Calculated properties

HfIrSn (F$\bar{4}$3m) was studied in HSE06, where its calculated energy band gap equals 0.0 eV. MoFeCoSi (F$\bar{4}$3m) was studied in r2SCAN, where its E$_{form}$ equals -0.1 eV atom⁻¹.